1. cation-codoped polar orthorhombic Hf$_{0.5}$Zr$_{0.5}$O$_2$ containing La (3.12% of cation sites) and Ta (3.12% of cation sites), stress-free, single Hf$_{15}$Zr$_{15}$LaTaO$_{64}$ special quasirandom structure, collective polarization reversal through the Pbcm intermediate with oxygen crossing the cation planes: r2SCAN+rVV10 (remark: not checked against measurements) energy barrier to polarisation reversal, ΔE$_b$ 142.9 meV per formula unit, relative energy of the reversed state (initial state = 0, dopants not redistributed) 0.7 meV per formula unit, ferroelectric polarization P$_s$ along c, half of the total reversal 2P_s 67.5 μC/cm2
2. polar Pca2₁ phase of Hf$_{0.5}$Zr$_{0.5}$O$_2$ with 12.5 cat.% Gd and compensating vacancies on 3.12% of O sites, stress-free, single Hf$_{14}$Zr$_{14}$Gd$_4$O$_{62}$ special quasirandom structure, collective polarization reversal through the Pbcm intermediate with oxygen crossing the cation planes: HSE06 on r2SCAN+rVV10 geometries (remark: not checked against measurements) energy barrier to polarisation reversal, ΔE$_b$ 189.2 meV per formula unit
3. polar orthorhombic (Pca21) Hf0.5Zr0.5O2 with Ca on 3.12% of the cation sites and compensating vacancies on 1.56% of the O sites, (111) film at +2% biaxial strain, one quasi-random Zr16Hf15CaO63 cell, lowest unconstrained path found for polarization reversal in 32 formula units: PBEsol (remark: not checked against measurements) energy barrier to polarisation reversal, ΔE$_b$ 23.7 meV per formula unit
4. Te-substituted Pca2₁ ZrO$_2$, 6.25% of cation sites, cell relaxed to zero stress, single Zr$_{30}$Te$_2$O$_{64}$ SQS, all units switched together via the tetragonal structure: r2SCAN (remark: not checked against measurements) energy barrier to polarisation reversal, ΔE$_b$ 57.9 meV per formula unit, relative energy of the reversed state (initial state = 0, dopants not redistributed) 3.1 meV per formula unit, ferroelectric polarization P$_s$ along c, half of the total reversal 2P_s 47.9 μC/cm2
5. wz-GaN:Mg,Hf with 16.7% Mg and 16.7% Hf as percentages of all cation sites, σ = 0, Ga$_{32}$Mg$_8$Hf$_8$N$_{48}$ SQS (one configuration), lowest path found for P reversal of 48 f.u., no constraint on the path: PBEsol (remark: not checked against measurements) energy barrier to polarisation reversal, ΔE$_b$ 82.4 meV per formula unit
6. wurtzite Al$_{0.75}$Sc$_{0.25}$N doped with 8.33% La on the cation sites, (0001) epitaxial film, +2% biaxial strain, alloy modeled by one Al$_{32}$Sc$_{12}$La$_4$N$_{48}$ SQS, polarization reversal of 48 formula units along the lowest path found without constraints: r2SCAN (remark: not checked against measurements) energy barrier to polarisation reversal, ΔE$_b$ 48.3 meV per formula unit
7. HfO$_2$, polar orthorhombic Pca21 structure, O sublattice 4.69% vacant with no charge compensation, Hf$_{32}$O$_{61}$ cell at zero stress, coherent polarization reversal in which polar layers become spacers and vice versa: r2SCAN+rVV10 (remark: not checked against measurements) energy barrier to polarisation reversal, ΔE$_b$ 79.4 meV per formula unit, relative energy of the reversed state (initial state = 0, dopants not redistributed) 21.8 meV per formula unit, ferroelectric polarization P$_s$ along c, half of the total reversal 2P_s 54.9 μC/cm2
8. wurtzite AlN with Gd on 8.33% of the cation sites, stress-free, one quasi-random Al44Gd4N48 cell, lowest unconstrained path found for polarization reversal in 48 formula units: LDA (remark: not checked against measurements) energy barrier to polarisation reversal, ΔE$_b$ 73.5 meV per formula unit
9. wz-Al$_{0.67}$Sc$_{0.33}$N:Mg,Hf with 2.08% Mg and 2.08% Hf as percentages of all cation sites, σ = 0, Al$_{30}$Sc$_{16}$HfMgN$_{48}$ SQS (one configuration), lowest path found for P reversal of 48 f.u., no constraint on the path: r2SCAN+rVV10 (remark: not checked against measurements) energy barrier to polarisation reversal, ΔE$_b$ 61.9 meV per formula unit
10. cation-codoped polar orthorhombic HfO$_2$ containing Al (12.5% of cation sites) and Ta (12.5% of cation sites), stress-free, single Hf$_{24}$Al$_4$Ta$_4$O$_{64}$ special quasirandom structure, collective polarization reversal through the Pbcm intermediate with oxygen crossing the cation planes: PBEsol (remark: not checked against measurements) energy barrier to polarisation reversal, ΔE$_b$ 154.2 meV per formula unit, relative energy of the reversed state (initial state = 0, dopants not redistributed) 2.3 meV per formula unit, ferroelectric polarization P$_s$ along c, half of the total reversal 2P_s 81.0 μC/cm2
11. polar orthorhombic (Pca21) ZrO2 with Co on 3.12% of the cation sites and compensating vacancies on 1.56% of the O sites, stress-free, one quasi-random Zr31CoO63 cell, lowest unconstrained path found for polarization reversal in 32 formula units: r2SCAN+rVV10 (remark: not checked against measurements) energy barrier to polarisation reversal, ΔE$_b$ 28.3 meV per formula unit
12. polar orthorhombic (Pca21) Hf0.5Zr0.5O2 with Mg on 3.12% of the cation sites and compensating vacancies on 1.56% of the O sites, stress-free, one quasi-random Zr16Hf15MgO63 cell, lowest unconstrained path found for polarization reversal in 32 formula units: r2SCAN (remark: not checked against measurements; its saddle is one of uniform reversal) energy barrier to polarisation reversal, ΔE$_b$ 45.8 meV per formula unit
13. polar Pca2₁ phase of ZrO$_2$ with 3.12 cat.% Mg and compensating vacancies on 1.56% of O sites, (001) epitaxial film, -3% biaxial strain, alloy modeled by one Zr$_{31}$MgO$_{63}$ SQS, polarization reversal of 32 formula units along the lowest path found without constraints: PBEsol (remark: not checked against measurements; the path passes a structure below both polar states) energy barrier to polarisation reversal, ΔE$_b$ 22.7 meV per formula unit
14. wurtzite ZnO with Be on 41.7% of the cation sites, stress-free, one quasi-random Zn28Be20O48 cell, lowest unconstrained path found for polarization reversal in 48 formula units: r2SCAN+rVV10 (remark: not checked against measurements) energy barrier to polarisation reversal, ΔE$_b$ 53.4 meV per formula unit
15. polar orthorhombic (Pca21) Hf0.5Zr0.5O2 with V on 6.25% of the cation sites and N on 3.12% of the anion sites, stress-free, one quasi-random Hf15Zr15V2O62N2 cell, uniform polarization reversal with the polar and spacer layers swapping roles: HSE06 on r2SCAN+rVV10 geometries (remark: not checked against measurements; may be too low, as this method's own top may lie elsewhere; another path to the same state is lower) energy barrier to polarisation reversal, ΔE$_b$ 31.4 meV per formula unit
16. polar orthorhombic HfO$_2$ (space group Pca2₁), (101) film, ε$_{biax}$ = +2%, homogeneous ferroelectric switching, layer-swapping path (polar to spacer, spacer to polar): r2SCAN+rVV10 (remark: not checked against measurements; another path to the same state is lower) energy barrier to polarisation reversal, ΔE$_b$ 76.9 meV per formula unit
17. wurtzite GaN doped with 33.3% Sc on the cation sites, (0001) epitaxial film, +2% biaxial strain, alloy modeled by one Ga$_{32}$Sc$_{16}$N$_{48}$ SQS, polarization reversal of 48 formula units along the lowest path found without constraints: LDA (remark: not checked against measurements) energy barrier to polarisation reversal, ΔE$_b$ 74.4 meV per formula unit
18. Te-substituted Pca2₁ Hf$_{0.5}$Zr$_{0.5}$O$_2$, 12.5% of cation sites, σ = 0, Hf$_{14}$Zr$_{14}$Te$_4$O$_{64}$ SQS (one configuration), lowest path found for P reversal of 32 f.u., no constraint on the path: r2SCAN (remark: not checked against measurements) energy barrier to polarisation reversal, ΔE$_b$ 57.6 meV per formula unit
19. polar Pca2₁ phase of Hf$_{0.5}$Zr$_{0.5}$O$_2$ with 6.25 cat.% Gd and compensating vacancies on 1.56% of O sites, (001) film with ε$_{xx}$ = ε$_{yy}$ = -1% in the film plane, one Hf$_{15}$Zr$_{15}$Gd$_2$O$_{63}$ SQS supercell, homogeneous reversal via space group Pbcm, O atoms traversing the cation planes: HSE06 on r2SCAN+rVV10 geometries (remark: not checked against measurements) energy barrier to polarisation reversal, ΔE$_b$ 167.7 meV per formula unit
20. polar orthorhombic Hf$_{0.5}$Zr$_{0.5}$O$_2$ (space group Pca2₁), σ = 0, one Hf$_{16}$Zr$_{16}$O$_{64}$ SQS supercell, coherent polarization reversal with polar/spacer layer exchange: LDA (remark: not checked against measurements; another path to the same state is lower) energy barrier to polarisation reversal, ΔE$_b$ 144.7 meV per formula unit
21. ZrO$_2$ (polar orthorhombic, Pca2_1) with Ge on 6.25% of cation sites, dopants filling adjacent cation planes in turn, the planes perpendicular to the orthorhombic c axis of the polar phase, Zr$_{30}$Ge$_2$O$_{64}$ cell at zero stress, coherent polarization reversal in which polar layers become spacers and vice versa: r2SCAN+rVV10 (remark: not checked against measurements) energy barrier to polarisation reversal, ΔE$_b$ 7.0 meV per formula unit, relative energy of the reversed state (initial state = 0, dopants not redistributed) -13.6 meV per formula unit, ferroelectric polarization P$_s$ along c, half of the total reversal 2P_s 43.7 μC/cm2
22. wurtzite GaN with Zn on 4.17% of the cation sites and Hf on 4.17% of the cation sites, stress-free, one quasi-random Ga44Zn2Hf2N48 cell, lowest unconstrained path found for polarization reversal in 48 formula units: r2SCAN (remark: not checked against measurements) energy barrier to polarisation reversal, ΔE$_b$ 110.1 meV per formula unit
23. wurtzite AlN doped with 33.3% Sc on the cation sites, (0001) film, +2% biaxial strain, Al$_{32}$Sc$_{16}$N$_{48}$ SQS cell, homogeneous polarization switching via the h-BN-like structure: r2SCAN+rVV10 (remark: not checked against measurements) energy barrier to polarisation reversal, ΔE$_b$ 112.3 meV per formula unit, relative energy of the reversed state (initial state = 0, dopants not redistributed) 1.3 meV per formula unit
24. polar orthorhombic (Pca21) ZrO2 with Si on 6.25% of the cation sites, (111) film at 0% biaxial strain, one quasi-random Zr30Si2O64 cell, uniform polarization reversal with the polar and spacer layers swapping roles: PBEsol (remark: not checked against measurements) energy barrier to polarisation reversal, ΔE$_b$ 13.6 meV per formula unit, relative energy of the reversed state (initial state = 0, dopants not redistributed) 0.0 meV per formula unit, ferroelectric polarization P$_s$ along c, half of the total reversal 2P_s 42.0 μC/cm2